Computed values

When an O atom (in CHO2; bonded to C, and to Ga of the surface; one of 2 alike) of reacted HCOOH (split into CHO2 (on Ga) and H (on N)) on bare (10-10) face of GaN (adsorption density 1.01 nm⁻²) is calculated with HSE06 ΔSCF on r²SCAN+rVV10 geometries (remark: its lab check passed, but had no case like this; other products may be lower), the O 1s binding energy (referenced to the vacuum level of the adsorbate-free surface, calibrated to one measured line) is 537.65 eV.